Calculated properties

Hf2TaTiV4Ge4 [No. 38]
functional: LDA
remark: doubtful: it includes the strain energy of another functional's geometry
energy of mixing ΔE_mix (reference states: HfTiV2Ge2 and HfTaV2Ge2, both in space group Cmcm): -8.838 meV atom⁻¹